First-principles data

Calculations on the reaction [Cl]* + Ru(EtCp)2 → EtCp* + [Cl]Ru(EtCp) (Ru(EtCp)2 = bis(ethylcyclopentadienyl)ruthenium) at a full inhibitor layer of dichlorodimethylsilane (bound by SiMe2Cl2 → SiC2H6Cl* + Cl*; 1.7 per nm²), less one molecule per cell, on clean TiN(100) (1.78 nm² periodic slab, gas held at 10 Pa) with transition-state theory on r²SCAN+rVV10 (remark: not checked against measurements; with estimated vibrations) yield a log10 of the net rate per site in s⁻¹ at 150 °C, for this reaction in the absence of competing ones of -30.6, a log10 of the net rate per site in s⁻¹ at 250 °C, for this reaction in the absence of competing ones of -23.2 and a log10 of the net rate per site in s⁻¹ at 350 °C, for this reaction in the absence of competing ones of -19.1.